Within HSE06+SOC, free carriers (electrons) in NbBO₄ [I4₁/amd] is found to have a thermopower S with 1e+18 carriers/cm³ at room temperature of -760 μV/K, a thermopower S with 1e+19 carriers/cm³ at room temperature of -561 μV/K, a thermopower S with 1e+20 carriers/cm³ at room temperature of -363 μV/K and a thermopower S with 1e+21 carriers/cm³ at room temperature of -171 μV/K.
Within r2SCAN+rVV10, CaHI [P4/nmm] (at 300 K) is found to have a median vg of heat-carrying phonons along the direction of lowest κ of 0.95 km/s and a median heat-carrier lifetime in the least thermally conductive direction of 23 ps.